DFT results

AsCsIn (C2/m); r²SCAN (remark: doubtful); directionally averaged hole effective mass (harmonic mean) 1.303 m₀
Br6Tl2W (Fm-3m); HSE06 (remark: without LO-TO splitting); ω_max(Γ) 307 1/cm
Ti5Pt4NiGe5 (R3m); GGA-PBEsol; electron effective mass m* 2.28 m₀
CdIn4P4S (R3m), +2% biaxial strain in the (0001) plane; HSE06; lattice parameter a 4.252 Å; c 50.56 Å; calculated density 4.579 g cm⁻³; average nearest-neighbor distance 2.553 Å; minimum first-shell coordination distance d_min of In 2.505 Å; longest In–X distance (X = first-shell neighbor) 2.579 Å
WC (P4/nmm); rVV10; density of electronic states g(E) within roughly 0.2 eV on either side of the Fermi level 0.501 states/eV per atom; average Fermi velocity 6.772 10⁵ m/s
ordered RhCoHgAl0.75Ga0.25 (P-43m), at 6 GPa; SCAN+rVV10; density of electronic states g(E) within roughly 0.4 eV on either side of the Fermi level 0.473 states/eV per atom; spin polarisation near the Fermi level -15.65 %; largest local spin magnetic moment μ_spin 1.611 μB
ordered Ge5Sn1.5Si0.5C (Cm); OFR2; density of electronic states g(E) within roughly 0.4 eV on either side of the Fermi level 0.153 states/eV per atom
ordered W0.5Mo0.5Se2 (P-6m2), P-6m2 order with 50% unlike pairs; r2SCAN+D3(BJ); formation energy from the elements -0.68 eV/atom